Simulation summary

AgCu2NbSe4 (P-42m), Cu_Nb defect / HSE06 / ε(-/0) − Ev 0.52 eV / Ec − ε(-/0) 1.50 eV / ε(2-/-) − Ev 1.55 eV / Ec − ε(2-/-) 0.47 eV
Cu2In2TeS3 (C2), N_Te defect, in the growth that favours it most / r2SCAN with HSE06 band edges / E_f(q = 0, EF = E_VBM) 3.22 eV / E_f(q = -1, EF = E_VBM) 3.26 eV